* SnSi2C3 (space group Imm2), P(C) (4-fold site), 1 in 15: DFT (r2SCAN) (remark: doubtful: it includes the strain energy of another functional's geometry) ΔE_sub 1.90 eV
* V2WC3 (space group P-62c): DFT-PBEsol near-Fermi-level density of states (DOS, window half-width ≈ 0.4 eV) 0.756 states/eV per atom
* SnGe2N4 (space group I-42d): optB88-vdW formation energy per atom -0.02 eV atom⁻¹
* Ag2IBr (100) (space group P4/nmm), 6.4 Å film: HSE06@PBE calculated E_gap 1.45 eV